Simulation summary

Compound & Symmetry & System & Method & γ$_{surf}$ [J/m²] \\
\hline
RhSbSe & P2$_{1}$3 & (210)-oriented surface & r²SCAN & 1.24 \\
PtCo$_{16}$Si$_{15}$ & Fm$\bar{3}$m & (110)-oriented surface & r²SCAN & 1.33 \\